Calculated properties

With DFT (PBEsol), we obtain for polar orthorhombic HfO2 with Zr substituting for 75% of the cations (stress-free, one quasi-random Zr24Hf8O64 cell, uniform polarization reversal with the polar and spacer layers swapping roles) (remark: not checked against measurements) a ΔE between final and initial polarization states, E_final − E_initial, with dopants kept on their original sites of 0.0 meV per formula unit and a spontaneous polarization P_s (half the switched charge along c) of 54.5 μC cm⁻².

Calculations on polar Pca2₁ ZrO2 containing Ca on 3.12% of cation sites together with compensating O-site vacancies on 1.56% of O sites ((001) film at +2% biaxial strain, one quasi-random Zr31CaO63 cell, uniform polarization reversal through the tetragonal structure) with DFT (r2SCAN) (remark: not checked against measurements; the tetragonal structure is no minimum here, so the path may pass by others) yield a ΔE between final and initial polarization states, E_final − E_initial, with dopants kept on their original sites of 9.6 meV per formula unit and a spontaneous polarization P_s (half the switched charge along c) of 38.6 μC cm⁻².

With DFT-LDA, we obtain for Pca21-phase HfO2 in which Si fills adjacent cation planes normal to a in turn, on 12.5% of the cation sites (stress-free, Hf28Si4O64 cell, uniform polarization reversal with the polar and spacer layers swapping roles) (remark: not checked against measurements) a ΔE between final and initial polarization states, E_final − E_initial, with dopants kept on their original sites of 26.5 meV per formula unit and a spontaneous polarization P_s (half the switched charge along c) of 40.0 μC cm⁻².

With DFT (r2SCAN), we obtain for polar orthorhombic Hf0.25Zr0.75O2 with Ce substituting for 6.25% of the cations (stress-free, one quasi-random Zr23Hf7Ce2O64 cell, uniform polarization reversal with the polar and spacer layers swapping roles) (remark: not checked against measurements) a ΔE between final and initial polarization states, E_final − E_initial, with dopants kept on their original sites of -1.2 meV per formula unit and a spontaneous polarization P_s (half the switched charge along c) of 49.3 μC cm⁻².

Calculations on polar orthorhombic (Pca21) HfO2 with Ba on 3.12% of the cation sites and compensating vacancies on 1.56% of the O sites ((001) film at +2% biaxial strain, one quasi-random Hf31BaO63 cell, uniform polarization reversal through the tetragonal structure) with DFT-LDA (remark: not checked against measurements; the tetragonal structure is no minimum here, so the path may pass by others) yield a ΔE between final and initial polarization states, E_final − E_initial, with dopants kept on their original sites of 39.6 meV per formula unit and a spontaneous polarization P_s (half the switched charge along c) of 45.7 μC cm⁻².

Calculations on polar orthorhombic ZrO2 with Ti substituting for 12.5% of the cations (stress-free, one quasi-random Zr28Ti4O64 cell, uniform polarization reversal with the polar and spacer layers swapping roles) with DFT (r2SCAN) (remark: not checked against measurements) yield a ΔE between final and initial polarization states, E_final − E_initial, with dopants kept on their original sites of -3.0 meV per formula unit and a spontaneous polarization P_s (half the switched charge along c) of 42.6 μC cm⁻².

With DFT (r2SCAN), we obtain for polar orthorhombic (Pca21) HfO2 with Ca on 6.25% of the cation sites and Mo on 6.25% of the cation sites (stress-free, one quasi-random Hf28Ca2Mo2O64 cell, uniform polarization reversal with the polar and spacer layers swapping roles) (remark: not checked against measurements) a ΔE between final and initial polarization states, E_final − E_initial, with dopants kept on their original sites of -3.9 meV per formula unit and a spontaneous polarization P_s (half the switched charge along c) of 51.0 μC cm⁻².

With DFT (PBEsol), we obtain for polar orthorhombic HfO2 containing Ce on 12.5% of the cation sites in a planar arrangement, adjacent cation planes normal to the b axis being filled in turn (stress-free, Hf28Ce4O64 cell, uniform polarization reversal with the polar and spacer layers swapping roles) (remark: not checked against measurements) a ΔE between final and initial polarization states, E_final − E_initial, with dopants kept on their original sites of 0.0 meV per formula unit and a spontaneous polarization P_s (half the switched charge along c) of 47.8 μC cm⁻².

With DFT (PBEsol), we obtain for polar o-phase ZrO2 (Pca2_1) doped with La on 6.25% of cation sites, with 1.56% of the O sites vacant for charge compensation and a further 1.56% vacant uncompensated (stress-free, one quasi-random Zr30La2O62 cell, uniform polarization reversal through the tetragonal structure) (remark: not checked against measurements; an electronic state is unsure) a ΔE between final and initial polarization states, E_final − E_initial, with dopants kept on their original sites of 40.9 meV per formula unit.

With r2SCAN+rVV10, we obtain for HfO2 in the polar orthorhombic Pca2_1 structure with Mo replacing 6.25% of the cations and 3.12% of the cation sites left empty for charge compensation (stress-free, one quasi-random Hf29Mo2O64 cell, uniform polarization reversal with the polar and spacer layers swapping roles) (remark: not checked against measurements) a ΔE between final and initial polarization states, E_final − E_initial, with dopants kept on their original sites of 7.3 meV per formula unit and a spontaneous polarization P_s (half the switched charge along c) of 56.3 μC cm⁻².

Calculations on polar orthorhombic HfO2 with Ce substituting for 6.25% of the cations ((001) film at 0% biaxial strain, one quasi-random Hf30Ce2O64 cell, uniform polarization reversal through the tetragonal structure) with DFT (r2SCAN) (remark: not checked against measurements) yield a ΔE between final and initial polarization states, E_final − E_initial, with dopants kept on their original sites of 3.2 meV per formula unit and a spontaneous polarization P_s (half the switched charge along c) of 49.5 μC cm⁻².

Calculations on polar Pca2₁ HfO2 containing Cd on 3.12% of cation sites together with compensating O-site vacancies on 1.56% of O sites (stress-free, one quasi-random Hf31CdO63 cell, uniform polarization reversal with the polar and spacer layers swapping roles) with r2SCAN+rVV10 (remark: not checked against measurements) yield a ΔE between final and initial polarization states, E_final − E_initial, with dopants kept on their original sites of 15.3 meV per formula unit and a spontaneous polarization P_s (half the switched charge along c) of 51.1 μC cm⁻².

With DFT (r2SCAN), we obtain for polar orthorhombic (Pca21) HfO2 with Y on 6.25% of the cation sites, Ce on 3.12% of the cation sites and compensating vacancies on 1.56% of the O sites (stress-free, one quasi-random Hf29Y2CeO63 cell, uniform polarization reversal with the polar and spacer layers swapping roles) (remark: not checked against measurements) a ΔE between final and initial polarization states, E_final − E_initial, with dopants kept on their original sites of 19.9 meV per formula unit and a spontaneous polarization P_s (half the switched charge along c) of 44.8 μC cm⁻².

With DFT (r2SCAN), we obtain for polar orthorhombic (Pca21) HfO2 with uncompensated vacancies on 1.56% of the O sites ((111) film at 0% biaxial strain, Hf32O63 cell, uniform polarization reversal with the polar and spacer layers swapping roles) (remark: not checked against measurements) a ΔE between final and initial polarization states, E_final − E_initial, with dopants kept on their original sites of 8.4 meV per formula unit and a spontaneous polarization P_s (half the switched charge along c) of 52.6 μC cm⁻².

Calculations on polar orthorhombic ZrO2 with C substituting for 3.12% of the cations (stress-free, one quasi-random Zr31CO64 cell, uniform polarization reversal with oxygen crossing the cation planes, through Pbcm) with DFT-LDA (remark: not checked against measurements) yield a ΔE between final and initial polarization states, E_final − E_initial, with dopants kept on their original sites of 0.0 meV per formula unit and a spontaneous polarization P_s (half the switched charge along c) of 69.0 μC cm⁻².

With DFT (r2SCAN), we obtain for Al,Sc-codoped polar orthorhombic (Pca2_1) HfO2 with Al on 3.12% and Sc on 3.12% of the cation sites and compensating vacancies on 1.56% of the O sites (stress-free, one quasi-random Hf30AlScO63 cell, uniform polarization reversal with the polar and spacer layers swapping roles) (remark: not checked against measurements) a ΔE between final and initial polarization states, E_final − E_initial, with dopants kept on their original sites of 13.6 meV per formula unit and a spontaneous polarization P_s (half the switched charge along c) of 48.3 μC cm⁻².

With DFT-LDA, we obtain for Gd,Sc-codoped polar orthorhombic (Pca2_1) Hf0.5Zr0.5O2 with Gd on 3.12% and Sc on 3.12% of the cation sites and compensating vacancies on 1.56% of the O sites (stress-free, one quasi-random Hf15Zr15GdScO63 cell, uniform polarization reversal with the polar and spacer layers swapping roles) (remark: not checked against measurements) a ΔE between final and initial polarization states, E_final − E_initial, with dopants kept on their original sites of 13.2 meV per formula unit and a spontaneous polarization P_s (half the switched charge along c) of 51.1 μC cm⁻².

With r2SCAN+rVV10, we obtain for polar orthorhombic (Pca21) ZrO2 with Lu on 6.25% of the cation sites and Nb on 6.25% of the cation sites (stress-free, one quasi-random Zr28Lu2Nb2O64 cell, uniform polarization reversal with the polar and spacer layers swapping roles) (remark: not checked against measurements) a ΔE between final and initial polarization states, E_final − E_initial, with dopants kept on their original sites of -1.0 meV per formula unit and a spontaneous polarization P_s (half the switched charge along c) of 53.7 μC cm⁻².

Calculations on polar Pca2₁ HfO2 containing Mg on 6.25% of cation sites together with compensating O-site vacancies on 3.12% of O sites (stress-free, one quasi-random Hf30Mg2O62 cell, uniform polarization reversal with the polar and spacer layers swapping roles) with DFT (r2SCAN) (remark: not checked against measurements) yield a ΔE between final and initial polarization states, E_final − E_initial, with dopants kept on their original sites of 35.1 meV per formula unit and a spontaneous polarization P_s (half the switched charge along c) of 44.9 μC cm⁻².

Calculations on polar Pca2₁ Hf0.5Zr0.5O2 containing Y on 6.25% of cation sites together with compensating O-site vacancies on 1.56% of O sites ((001) film at +3% biaxial strain, one quasi-random Hf15Zr15Y2O63 cell, uniform polarization reversal through the tetragonal structure) with DFT (PBEsol) (remark: not checked against measurements; the tetragonal structure is no minimum here, so the path may pass by others) yield a ΔE between final and initial polarization states, E_final − E_initial, with dopants kept on their original sites of 12.5 meV per formula unit and a spontaneous polarization P_s (half the switched charge along c) of 37.9 μC cm⁻².

Calculations on the polar Pca2₁ phase of ZrO2 with 6.25 cat.% Lu and 6.25 cat.% Ta (stress-free, one quasi-random Zr28Lu2Ta2O64 cell, uniform polarization reversal through the tetragonal structure) with r2SCAN+rVV10 (remark: not checked against measurements) yield a ΔE between final and initial polarization states, E_final − E_initial, with dopants kept on their original sites of -2.6 meV per formula unit and a spontaneous polarization P_s (half the switched charge along c) of 53.5 μC cm⁻².

Calculations on Hf0.75Zr0.25O2 in the polar orthorhombic phase (space group Pca2_1, No. 29) with uncompensated V_O on 3.12% of O sites (stress-free, one quasi-random Hf24Zr8O62 cell, uniform polarization reversal through the tetragonal structure) with DFT (PBEsol) (remark: not checked against measurements) yield a ΔE between final and initial polarization states, E_final − E_initial, with dopants kept on their original sites of 0.5 meV per formula unit and a spontaneous polarization P_s (half the switched charge along c) of 55.8 μC cm⁻².

Calculations on polar Pca2₁ Hf0.5Zr0.5O2 containing Sc on 6.25% of cation sites together with compensating O-site vacancies on 1.56% of O sites ((001) film at +2% biaxial strain, one quasi-random Hf15Zr15Sc2O63 cell, uniform polarization reversal with the polar and spacer layers swapping roles) with r2SCAN+rVV10 (remark: not checked against measurements) yield a ΔE between final and initial polarization states, E_final − E_initial, with dopants kept on their original sites of 5.9 meV per formula unit and a spontaneous polarization P_s (half the switched charge along c) of 42.8 μC cm⁻².

With DFT (r2SCAN), we obtain for the polar Pca2₁ phase of Hf0.5Zr0.5O2 with 6.25 cat.% Al and 6.25 cat.% Ta (stress-free, one quasi-random Hf14Zr14Al2Ta2O64 cell, uniform polarization reversal with the polar and spacer layers swapping roles) (remark: not checked against measurements) a ΔE between final and initial polarization states, E_final − E_initial, with dopants kept on their original sites of 9.5 meV per formula unit and a spontaneous polarization P_s (half the switched charge along c) of 44.5 μC cm⁻².

Calculations on ZrO2 in the polar orthorhombic phase (space group Pca2_1, No. 29) with uncompensated V_O on 4.69% of O sites (stress-free, Zr32O61 cell, uniform polarization reversal with the polar and spacer layers swapping roles) with DFT (r2SCAN) (remark: not checked against measurements; an electronic state is unsure) yield a ΔE between final and initial polarization states, E_final − E_initial, with dopants kept on their original sites of 23.3 meV per formula unit.

Calculations on polar orthorhombic (Pca21) Hf0.5Zr0.5O2 with La on 3.12% of the cation sites, Ga on 3.12% of the cation sites and compensating vacancies on 1.56% of the O sites (stress-free, one quasi-random Hf15Zr15LaGaO63 cell, uniform polarization reversal with the polar and spacer layers swapping roles) with DFT (r2SCAN) (remark: not checked against measurements) yield a ΔE between final and initial polarization states, E_final − E_initial, with dopants kept on their original sites of 14.6 meV per formula unit and a spontaneous polarization P_s (half the switched charge along c) of 45.6 μC cm⁻².

With r2SCAN+rVV10, we obtain for polar orthorhombic HfO2 with Ce substituting for 6.25% of the cations (stress-free, one quasi-random Hf30Ce2O64 cell, uniform polarization reversal with the polar and spacer layers swapping roles) (remark: not checked against measurements) a ΔE between final and initial polarization states, E_final − E_initial, with dopants kept on their original sites of 0.0 meV per formula unit and a spontaneous polarization P_s (half the switched charge along c) of 51.7 μC cm⁻².

Calculations on the polar Pca2₁ phase of ZrO2 with 12.5 cat.% La and 12.5 cat.% Nb (stress-free, one quasi-random Zr24La4Nb4O64 cell, uniform polarization reversal with the polar and spacer layers swapping roles) with DFT-LDA (remark: not checked against measurements; the polar phase is strongly distorted) yield a ΔE between final and initial polarization states, E_final − E_initial, with dopants kept on their original sites of -7.5 meV per formula unit and a spontaneous polarization P_s (half the switched charge along c) of 47.8 μC cm⁻².

With r2SCAN+rVV10, we obtain for Hf0.25Zr0.75O2 in the polar orthorhombic phase (space group Pca2_1, No. 29) with uncompensated V_O on 6.25% of O sites (stress-free, one quasi-random Zr24Hf8O60 cell, uniform polarization reversal through the tetragonal structure) (remark: not checked against measurements; an electronic state is unsure) a ΔE between final and initial polarization states, E_final − E_initial, with dopants kept on their original sites of 11.3 meV per formula unit.

With DFT (r2SCAN), we obtain for polar orthorhombic Hf0.5Zr0.5O2 with Te substituting for 3.12% of the cations (stress-free, one quasi-random Zr16Hf15TeO64 cell, uniform polarization reversal with the polar and spacer layers swapping roles) (remark: not checked against measurements) a ΔE between final and initial polarization states, E_final − E_initial, with dopants kept on their original sites of 0.3 meV per formula unit and a spontaneous polarization P_s (half the switched charge along c) of 49.9 μC cm⁻².

With DFT-LDA, we obtain for polar orthorhombic Hf0.5Zr0.5O2 with Ge substituting for 6.25% of the cations ((111) film at 0% biaxial strain, one quasi-random Hf15Zr15Ge2O64 cell, uniform polarization reversal with the polar and spacer layers swapping roles) (remark: not checked against measurements) a ΔE between final and initial polarization states, E_final − E_initial, with dopants kept on their original sites of 0.1 meV per formula unit and a spontaneous polarization P_s (half the switched charge along c) of 49.0 μC cm⁻².

Calculations on the polar Pca2₁ phase of HfO2 with 3.12 cat.% La and 3.12 cat.% Nb (stress-free, one quasi-random Hf30LaNbO64 cell, uniform polarization reversal with the polar and spacer layers swapping roles) with DFT-LDA (remark: not checked against measurements) yield a ΔE between final and initial polarization states, E_final − E_initial, with dopants kept on their original sites of 0.2 meV per formula unit and a spontaneous polarization P_s (half the switched charge along c) of 56.1 μC cm⁻².